DFT results

Crystal & Symmetry & Functional & Remark & Result \\
\hline
TlFe2Br8 & C2/m & r2SCAN+U+rVV10 & - & calculated bandgap energy 0.48 eV \\
GaPd$_{9}$Zr$_{2}$ & P4/mmm, #123 & DFT (r2SCAN) & - & bulk resistivity times mean free path along the axis where the product is largest 38.6 ×10⁻¹⁶ Ω m² \\
SnRuBaP & P4/nmm, #129 & r2SCAN+rVV10 & - & calculated bandgap energy 0.00 eV \\
InRb$_{4}$Br$_{5}$ & I4, #79 & r2SCAN+rVV10 & - & magnitude of the In quadrupole coupling constant 119 MHz; highest nuclear quadrupole resonance frequency of indium 19.8 MHz \\
Mn$_{9}$Ca$_{2}$O$_{13}$ & P$\bar{1}$, #2 & r2SCAN+U & - & 44 component of the elastic stiffness tensor in Voigt notation 62.7 GPa; 55 component of the elastic stiffness tensor in Voigt notation 50.0 GPa; 66 component of the elastic stiffness tensor in Voigt notation 42.2 GPa; 14 component of the elastic stiffness tensor in Voigt notation 0.9 GPa; 15 component of the elastic stiffness tensor in Voigt notation 8.1 GPa; 16 component of the elastic stiffness tensor in Voigt notation -21.5 GPa \\
Al$_{3}$Ca$_{3}$SbSi$_{2}$O$_{14}$ & P321, #150 & r2SCAN shifted to the HSE06 gap & - & energy at which direct absorption first reaches 1 per micrometre 6.22 eV; calculated onset–gap separation (E$_{onset}$ − E$_{gap}$) 0.23 eV; energy at which direct absorption first reaches 10 per micrometre 6.80 eV; direct absorption coefficient at 589 nm 0.00 per μm; ideal PCE at 0.5 μm absorber thickness (direct transitions only) 0.0 % \\
Au$_{3}$HfMg$_{2}$ & P4/mmm, #123 & DFT (r2SCAN) & - & bulk resistivity times mean free path along the axis where the product is largest 20.6 ×10⁻¹⁶ Ω m² \\
InAu$_{4}$La$_{2}$Ge$_{3}$ & P$\bar{4}$m2, #115 & DFT (r2SCAN) & - & La-site V$_{zz}$ 5.17 ×10²¹ V/m²; EFG asymmetry (La) 0.67; magnitude of the La quadrupole coupling constant 25.8 MHz; highest nuclear quadrupole resonance frequency of lanthanum 5.26 MHz; In-site V$_{zz}$ -12.1 ×10²¹ V/m²; EFG asymmetry (In) 0.00 \\
RhLiS$_{2}$ & P$\bar{3}$m1, #164 & DFT (r2SCAN) & - & calculated bandgap energy 1.08 eV \\
Ga$_{5}$InSc$_{6}$ & Immm, #71 & DFT (r2SCAN) & - & number of electrons in occupied 3d states per Sc atom 1.9; mean energy of the filled scandium 3d states measured from the Fermi level -1.98 eV; number of electrons in occupied 5s states per In atom 1.2; mean energy of the filled indium 5s states measured from the Fermi level -6.39 eV; number of electrons in occupied 5p states per In atom 2.3; mean energy of the filled indium 5p states measured from the Fermi level -3.05 eV \\
MoSmO$_{4}$Cl & C2/m, #12 & DFT (r2SCAN) & - & average Bader charge of Sm 2.29 e; average Bader charge of Mo 2.76 e; average Bader charge of O -1.08 e; average Bader charge of Cl -0.74 e \\
AgGeF$_{5}$ & C2/c, #15 & DFT (r2SCAN) & - & electron effective mass m$_{n}$* (density of states) 0.53 m₀; effective density of states in the conduction band at 300 K 9.7e+18 cm^-3; energy difference between the first and second conduction bands 3.24 eV; hole mass 50 m₀; m$_{h}$* (DOS) 38 m₀; N$_{v}$ at 300 K 6e+21 cm^-3 \\
InH$_{2}$ & P1, #1 & hybrid DFT (HSE06) & - & calculated E$_{g}$^SOC 0.00 eV \\
Fe4CoB2P & I4/mcm & DFT (r2SCAN) & - & reflectivity at 450 nm 48 %; reflectivity at 550 nm 52 %; reflectivity at 633 nm 51 %; reflectivity at 650 nm 51 % \\
WCaON$_{2}$ & Pmc2$_{1}$, #26 & DFT (r2SCAN) & - & Ca-site V$_{zz}$ -3.42 ×10²¹ V/m²; EFG asymmetry (Ca) 0.88; magnitude of the Ca quadrupole coupling constant 3.37 MHz; highest nuclear quadrupole resonance frequency of calcium 0.662 MHz; W-site V$_{zz}$ -32.0 ×10²¹ V/m²; EFG asymmetry (W) 0.63 \\
Sr2CoGaO5 & Cmc21 & r2SCAN+U & - & ratio of bulk modulus to shear modulus 2.00; longitudinal sound velocity v$_{L}$ 5.70 km/s; v$_{t}$ 3.12 km/s; mean acoustic wave velocity 3.48 km/s; θ$_{D}$ 441 K; κ$_{min}$ 1.2 W/m·K \\
GaY$_{2}$Sb & Cmcm, #63 & r2SCAN+rVV10 & - & volume per atom 26.9 Å³/atom \\
Na2Cu2MnTe4 & C2/m & DFT (r2SCAN) & - & bulk resistivity times mean free path along the axis where the product is largest 64.8 ×10⁻¹⁶ Ω m²; transport spin polarization 35 % \\
SnAlPd$_{14}$ & P4/mmm, #123 & DFT (r2SCAN) & - & Pd 4d partial density of states at the Fermi level per eV per Pd atom 0.89; Al 3p partial density of states at the Fermi level per eV per Al atom 0.18; Sn 5s partial density of states at the Fermi level per eV per Sn atom 0.076; Sn 5p partial density of states at the Fermi level per eV per Sn atom 0.24 \\
PtFeSc$_{4}$ & C2/c, #15 & DFT (r2SCAN) & - & formation energy per atom -0.46 eV per atom \\
HgNaPO$_{4}$ & Cmcm, #63 & DFT (r2SCAN) & - & 44 component of the elastic stiffness tensor in Voigt notation 25.8 GPa; 55 component of the elastic stiffness tensor in Voigt notation 28.8 GPa; 66 component of the elastic stiffness tensor in Voigt notation 24.2 GPa \\
In$_{2}$PbI$_{2}$Br$_{2}$ & C2/m, #12 & hybrid DFT (HSE06) & - & calculated direct band gap 2.04 eV; calculated E$_{g}$^SOC 1.72 eV; calculated minimum direct band gap with spin-orbit coupling 1.76 eV \\
Ga$_{2}$NbHf$_{3}$ & Cmmm, #65 & DFT (r2SCAN) & - & volume per atom 18.7 Å³/atom \\
Al$_{6}$Ru$_{5}$Mn & Immm, #71 & DFT (r2SCAN) & metallic, and in good metals electrons carry most of the heat & ratio of bulk modulus to shear modulus 1.66; longitudinal sound velocity v$_{L}$ 6.87 km/s; v$_{t}$ 3.97 km/s; mean acoustic wave velocity 4.41 km/s; θ$_{D}$ 552 K; κ$_{min}$ 1.5 W/m·K \\